DFT results

gaseous IF6, name: iodine hexafluoride / CCSD(T)//ωB97X-D3(BJ) (remark: not checked against measurements) / VIE: 10.69 eV / AIE: 9.93 eV / vertical electron affinity: 4.07 eV / adiabatic electron affinity (AEA): 5.20 eV / VDE (anion): 5.99 eV
neutral Zn atom interacting with a neutral Ta atom in vacuum, lowest state found, E_int/V_nn, with V_nn the nuclear repulsion energy / scalar-relativistic r2SCAN (remark: not checked against measurements) / screening function Φ(R = 0.35 Å): 0.0857 / screening function Φ(R = 0.4 Å): 0.0659 / screening function Φ(R = 0.45 Å): 0.0518 / screening function Φ(R = 0.5 Å): 0.0413 / screening function Φ(R = 0.6 Å): 0.0264 / screening function Φ(R = 0.7 Å): 0.0167
wurtzite OZn [P63mc, hexagonal], Fe_Zn, charge +1, spin 5/2, about C3v symmetry, nucleus: Zn with 4 O at 1.95 to 2.04 Å, 3.24 Å from the atom with the most spin, mean of 3 alike / PBEsol on HSE06 geometries / quadrupole coupling constant of ⁶⁷Zn: 14.0 MHz / spin-up minus spin-down electron count in the atom's Voronoi cell: 0.010 electrons
neutral Al atom interacting with a neutral Rh atom in vacuum, lowest state found, E(AB) − E(A) − E(B) / scalar-relativistic ωB97M-V (remark: not checked against measurements) / interaction potential at an internuclear distance of 1.1 Å: 57.88 eV / interaction potential at an internuclear distance of 1.2 Å: 34.72 eV / interaction potential at an internuclear distance of 1.3 Å: 20.27 eV / interaction potential at an internuclear distance of 1.4 Å: 11.20 eV / interaction potential at an internuclear distance of 1.5 Å: 5.469 eV / interaction potential at an internuclear distance of 1.6 Å: 1.833 eV
amorphous GaZnO_x (Ga/Zn = 1/2), Zn atom (neighbours O at 1.94, 1.95, 1.98 and 2.17 Å; nearest metal Ga at 3.01 Å; 5.29 Å from the defect) at an O vacancy holding one H (charge 0; as H on metal; the missing O was bonded to 2 Ga and 1 Zn; nearest metals Zn at 1.9 Å, Ga at 2.0 Å, Ga at 2.0 Å, Zn at 2.5 Å and Ga at 3.3 Å) / LAK on r2SCAN geometries (remark: a learned potential made the glass; it may ionize in a larger cell; this form is never the stable one in HSE06) / N_s↑ − N_s↓ in the atom's PAW sphere: 0.006 electrons / p-orbital spin population in the atom's PAW sphere: 0.003 electrons / atomic d spin population ρ_d within the PAW radius: 0.003 electrons
monoclinic HfO2 [P21/c], Ru on Hf's site, net spin 1 μB at charge -1 and 0 μB at charge -2 / DFT (r2SCAN) (remark: such values missed their lab check) / Franck–Condon energy E_FC in final charge state -1, from the ground-state geometry of initial charge state -2: 0.91 eV / electron–phonon coupling strength (Huang–Rhys factor) in charge state -1, from the geometry of charge state -2: 23 / effective phonon energy ħΩ in charge state -1, along the -1/-2 configuration coordinate: 33 meV / Franck–Condon energy E_FC in final charge state -2, from the ground-state geometry of initial charge state -1: 0.84 eV / electron–phonon coupling strength (Huang–Rhys factor) in charge state -2, from the geometry of charge state -1: 22 / effective phonon energy ħΩ in charge state -2, along the -1/-2 configuration coordinate: 30 meV
neutral Ag atom interacting with a neutral Cs atom in vacuum, lowest state found, E(AB) − E(A) − E(B) / scalar-relativistic Hartree-Fock (remark: not checked against measurements) / interaction potential at an internuclear distance of 1.4 Å: 53.90 eV / interaction potential at an internuclear distance of 1.5 Å: 36.66 eV / interaction potential at an internuclear distance of 1.6 Å: 25.24 eV / interaction potential at an internuclear distance of 1.8 Å: 12.38 eV / interaction potential at an internuclear distance of 2 Å: 6.357 eV / interaction potential at an internuclear distance of 2.2 Å: 3.382 eV
Mo(HCl)(NH2) adsorbed on Mo/N-terminated β-Mo2N(001) / rev-vdW-DF2 (remark: some starts fell apart, so it may be short-lived) / sum of net atomic Bader charges over the adsorbate: -0.11 e / ΔWF on adsorption, 1.08 nm² per adsorbate: -0.81 eV / highest harmonic vibrational frequency of the adsorbate: 3411 cm⁻¹
W (110), bare, reaction HfCp(NMe2)3 → C11H22HfN3* + H* (by C-H scission; HfCp(NMe2)3 = (cyclopentadienyl)tris(dimethylamido)hafnium) at a full inhibitor layer of iodoethane (bound by EtI → C2H4* + I* + ½ H2; 2.7 per nm²), 1.48 nm² supercell / optB88-vdW//r2SCAN+rVV10 (remark: not checked against measurements; an unconfirmed saddle; the inhibitors move aside, over an unknown barrier) / ΔE_TS (vs. separated reactants): -0.07 eV / surface reaction barrier starting from the adsorbed state: 0.84 eV / ΔE_TS, inhibited minus uninhibited surface, each at its best site: 2.45 eV
Mg/Sn co-substituted wurtzite AlN with cation-site fractions of 8.33% Mg and 8.33% Sn, 0 GPa, Al40Mg4Sn4N48 quasirandom supercell, single configuration / DFT-PBEsol / c-axis longitudinal speed of sound under open-circuit conditions: 9.66 km s⁻¹
a 5-atom Mo cluster on hydroxylated α-Al2O3(0001), with 15.3 bridging OH per nm², lowest form found, unreacted with the surface / rev-vdW-DF2 (remark: the same calculation in r2SCAN+rVV10 missed its lab check; rests on an intact structure that is metastable against reacting with the surface; the flat form may be barely stable, or a saddle; its magnetic state differs between methods; the flat form isn't level) / energy gain per atom on clustering of isolated adatoms (positive if clustering is favorable): 3.25 eV / single-atom removal energy, referenced to an isolated adatom on the surface: 4.72 eV / per-atom energy with the bulk metal as zero: 2.99 eV / E_b = (E_slab + n E_atom − E_cluster/slab)/n: 3.77 eV / fragmentation energy, N → 3 + 2 atoms, both fragments adsorbed: 4.01 eV
wurtzite GaN, (F_i + Al_Ga) complex, charge -1, atom: F with 1 Al at 1.81 Å, 2 Ga at 2.00 to 2.01 Å and 3 N at 2.27 to 2.34 Å, part of the defect / HSE06 ΔSCF on r2SCAN geometries (remark: such values missed their lab check, which had only other elements) / F 1s XPS chemical shift vs. F on the N site (q = +2): -3.19 eV
isolated slab with 6 metal-atom layers built from bulk P21/c ZrO2 in the (100) orientation, O → 2 Cl substitution, 1 per 28 Å² on each side / PBEsol on r2SCAN+rVV10 geometries (remark: not checked against measurements) / surface energy per unit area (mean of both faces, relative to the crystal and free HCl and H2O at 0 K): 0.84 J m⁻² / energy with respect to the bulk monoclinic (P21/c) phase and isolated HCl and H2O molecules at 0 K: 243.2 meV per cation / E_sub per substitution of 2 Cl for one O on the pristine slab, using HCl and producing H2O (negative when energetically favoured): -1.301 eV / unsigned vacuum potential jump ΔV_vac between opposite faces: 0.00 eV
SiH(NMe2)3 adsorbed on bare Co(0001), not dissociated, surface concentration 1.19E14 cm-2 / r2SCAN+rVV10 (remark: this method missed its lab check; at best metastable, as a reacted form is lower in r2SCAN+rVV10) / E_slab+ads − E_slab − E_ads,free: -1.38 eV
initially bare amorphous InGaZnO4 surface after substitution of 2 Cl for each of 0.9 O atoms per nm², 1.16 nm² surface cell / HSE06//r2SCAN+rVV10 (remark: one patch of a glass that a learned potential made) / modification-induced vacuum level shift, measured against the potential deep inside the slab: 0.23 eV
reaction step from Al(CH3)3Cl* and MoCl3* to Al(CH3)2Cl* and Mo(CH3)Cl3* on the Mo(110) facet / RPBE//rev-vdW-DF2 (remark: this method puts whole depositions too far uphill; a pose with a barely broken bond is lower; a bond is so stretched that an adsorbate may be little more than its pieces) / ΔE of reaction with adsorbates at infinite separation: -0.94 eV